DFT results

1. WAl5 (space group P6322), Ir substituting for Al (site 3 of 3), 1 in 30: DFT (PBEsol) electronic density of states near the Fermi level (within about 0.4 eV) 0.289 states/eV per atom
2. ScCuOS (space group P4/nmm), (101) slab, 13.2 Å slab: SevenNet-l3i5+D3(BJ) (machine-learned potential) (remark: doubtful: the cells may differ in a second way, such as a distortion that only some of them made, so their differences needn't come from the stated change) surface energy per unit area 0.91 J m-2
3. SrIr2SnSb (space group P4/nmm): optB88-vdW (remark: doubtful: it includes the strain energy of another functional's geometry) formation energy -0.30 eV atom⁻¹
4. Eu4NiPtCu2Al8 (space group Cm): DFT (r2SCAN) total magnetic moment per atom 1.79 Bohr magnetons per atom